formula, symmetry, case, method, remark, result
alpha-arsenic telluride, -, Cu at an interstitial site, HSE06, this charge state isn't settled, "d_min(Cu–As), q = +1 2.37 Å"
In3AlAs4, P-43m, "Cu on In's site, an ordered alloy", r2SCAN+rVV10, -, "d_min(Cu–As), q = 0 2.38 Å; off-center displacement of Cu (charge state 0) 0.05 Å; d_min(Cu–As), q = -1 2.40 Å; off-center displacement of Cu (charge state -1) 0.01 Å; d_min(Cu–As), q = -2 2.38 Å; off-center displacement of Cu (charge state -2) 0.01 Å"